DFT results

r2SCAN meta-GGA predicts that Mn2Co2Si [R-3m, no. 166] has a bulk modulus of 160 GPa. Experimentally, SrO (Fm-3m) has a bulk modulus of 89.28 GPa (298 K, isothermal). r2SCAN meta-GGA predicts that SrO [P63/mmc] has a bulk modulus of 90 GPa. r2SCAN meta-GGA gives Zr4Fe7Co [P-3m1] a bulk modulus of 136 GPa. Experiment gives MnFe2O4 (spinel, Fd-3m) a bulk modulus of 185 GPa. r2SCAN+U gives MnFe2O4 [R-3, no. 148] a bulk modulus of 111 GPa. DFT (PBEsol) gives Mo4Fe4GeSi3 [Pmn2_1, no. 31] a bulk modulus of 258 GPa. r2SCAN+U predicts that CaLaNiFeO6 [Pc, no. 7] has a bulk modulus of 165 GPa. r2SCAN meta-GGA gives Pd13Se2 [P-1, no. 2] a bulk modulus of 139 GPa. r2SCAN meta-GGA gives Ca3MnN3 [Cmcm] a bulk modulus of 95 GPa.